Computed values

single Ir atom adsorbed on Cu(100) at a biaxial strain of −3%; transition-state theory on RPBE with r²SCAN+rVV10's prefactor (remark: not checked against measurements); single-path hopping rate in the most favourable direction at 25 °C 3.2e-05 s⁻¹; single-path hopping rate in the most favourable direction at 100 °C 0.083 s⁻¹; single-path hopping rate in the most favourable direction at 250 °C 640 s⁻¹; single-path hopping rate in the most favourable direction at 400 °C 91000 s⁻¹
a single Rh adatom on Rh(111) with Mn in a quarter of its top layer; transition-state theory on r²SCAN+rVV10 with PBEsol's prefactor (remark: not checked against measurements; the program warned about an electronic state; the added element's arrangement is assumed); single-path hopping rate in the most favourable direction at 25 °C 190000 s⁻¹; single-path hopping rate in the most favourable direction at 100 °C 4.7e+06 s⁻¹; single-path hopping rate in the most favourable direction at 250 °C 1.9e+08 s⁻¹; single-path hopping rate in the most favourable direction at 400 °C 1.4e+09 s⁻¹
adsorbed Cu monomer on a pseudomorphic Ag double layer on Mo(110); transition-state theory on PBEsol with r²SCAN+rVV10's prefactor (remark: not checked against measurements; probably depends on the cell's size; the added element's arrangement is assumed); single-path hopping rate in the most favourable direction at 25 °C 7.6e+06 s⁻¹; single-path hopping rate in the most favourable direction at 100 °C 1e+08 s⁻¹; single-path hopping rate in the most favourable direction at 250 °C 2e+09 s⁻¹; single-path hopping rate in the most favourable direction at 400 °C 1e+10 s⁻¹
lone Ru adatom on Ru(0001) capped with one pseudomorphic Al monolayer; transition-state theory on r²SCAN+rVV10 (remark: not checked against measurements; the added element's arrangement is assumed); single-path hopping rate in the most favourable direction at 25 °C 1.5e+06 s⁻¹; single-path hopping rate in the most favourable direction at 100 °C 2.8e+07 s⁻¹; single-path hopping rate in the most favourable direction at 250 °C 7.8e+08 s⁻¹; single-path hopping rate in the most favourable direction at 400 °C 4.9e+09 s⁻¹
adsorbed Cu monomer on a pseudomorphic Rh double layer on Ir(111); transition-state theory on r²SCAN+rVV10 with PBEsol's prefactor (remark: not checked against measurements; the program warned about an electronic state; the slab's magnetism may be an artefact; the added element's arrangement is assumed); single-path hopping rate in the most favourable direction at 25 °C 1.5e+10 s⁻¹; single-path hopping rate in the most favourable direction at 100 °C 4.1e+10 s⁻¹
single Mo adatom on Cr-substituted W(110) (Cr in 1/4 of the top layer); transition-state theory on PBEsol (remark: not checked against measurements; the added element's arrangement is assumed); single-path hopping rate in the most favourable direction at 25 °C 1.3e-11 s⁻¹; single-path hopping rate in the most favourable direction at 100 °C 6.1e-07 s⁻¹; single-path hopping rate in the most favourable direction at 250 °C 0.13 s⁻¹; single-path hopping rate in the most favourable direction at 400 °C 110 s⁻¹
a single Co adatom on Co(0001) under 1.5% of biaxial tension; transition-state theory on RPBE (remark: not checked against measurements); single-path hopping rate in the most favourable direction at 25 °C 1.4e+10 s⁻¹; single-path hopping rate in the most favourable direction at 100 °C 4e+10 s⁻¹